Simulation summary

Sc4SeTe5, sheet; DFT (PBE); heat of formation -1.14 eV/atom
Ti3Se4Te2 in P-3m1, phosphorus substituting for tellurium (P_Te), site fraction 1/8; MACE-MPA-0 (machine-learned potential) (remark: doubtful: it includes the strain energy of another functional's geometry); ΔE_sub 0.31 eV
Li2MgBi in P4/mmm; DFT (r2SCAN); volume 20.9 Å3/atom
TaWS4, free-standing 2D crystal; DFT-LDA; unit-cell edge length a 3.209 Å; b-axis length 5.569 Å; geometric thickness (center to center of the outermost atoms) 3.109 Å